First-principles data

According to PBE0-D3(BJ) on r2SCAN+rVV10 geometries, the reaction Si-C + HBr → Si-Br + H-C of one molecule with one Si-C bond in hydrogenated amorphous silicon carbide (SiC:H) with 42% H (modelled as Si40C44H60) (at one 1.92 Å bond picked as typical, with the attacked Si bonded to 4 C, and the leaving C to 2 H and 2 Si at angles of 103°, 109° and 120° to the bond) (remark: barely checked against measurements; the glass is a bond-switching model; other bonds change too; probably about 0.2 eV too low, to judge by coupled cluster on molecules; the highest of 2 saddles; a higher saddle may lie on the way) has a reaction barrier measured from the free molecule and the empty glass of 3.09 eV and an activation energy Ea from the lowest-energy pre-reaction state at the bond of 0.35 eV.
According to r2SCAN on r2SCAN+rVV10 geometries, the reaction Si-O + H2 → Si-H + H-O of one molecule with one Si-O bond in compacted amorphous SiO2 (scission of a representative 1.63 Å bond, with 4 O around the attacked silicon and 2 Si subtending 131° at the leaving oxygen) (remark: barely checked against measurements; the glass is a bond-switching model; probably about 0.2 eV too low, to judge by coupled cluster on molecules; a higher saddle may lie on the way) has a reaction barrier measured from the free molecule and the empty glass of 2.77 eV and an activation energy Ea from the lowest-energy pre-reaction state at the bond of 2.70 eV.